DFT results

A chromium-for-titanium substitution (Cr_{Ti}) in rutile (titanium dioxide) (charge -1, spin 3/2, about D2h symmetry, nucleus: Cr with 6 O at 1.98 to 2.00 Å, part of the defect and with the most spin) was studied in PBEsol on HSE06 geometries (remark: not checked against measurements), where its ⁵³Cr quadrupolar coupling constant CQ equals -2.52 MHz.